Computed values

A Mo atom (bonded to 2 O and 2 Cl, and to 2 N of the surface) of intact adsorbed MoO2Cl2 on NH₂/H-terminated AlN(101̄0) (one NH₂ on each top-layer Al, one H on each top-layer N) (θ = 1.08 nm⁻²) was studied in PBEsol ΔSCF on r2SCAN+rVV10 geometries (remark: not checked against measurements; less sure, as electrons probably drifted into a level that the hole pulls down; less sure for a transition metal in a compound), where its Mo 3d5/2 core-electron binding energy shift (ΔCEBE) from Mo attached to 2 O and 2 Cl in an isolated MoO₂Cl₂ molecule equals -3.55 eV.

A Mo atom (bonded to 3 C, and to O and 3 Ru of the surface) of intact adsorbed Mo(C6H6)2 on Ru(0001), with a quarter layer of O in hcp hollows (2×2) (coverage 0.99 per nm²) was studied in RPBE ΔSCF on r2SCAN+rVV10 geometries (remark: not checked against measurements; partly dissociated, with a bond stretched by over 18%; at best metastable, as a reacted form is lower; a bond of the surface opens; less sure for a transition metal in a compound), where its Mo 3d5/2 BE shift from Mo with 12 bonded C neighbors in Mo(C₆H₆)₂ vapor (WF of the adsorbate-free surface added) equals 0.59 eV.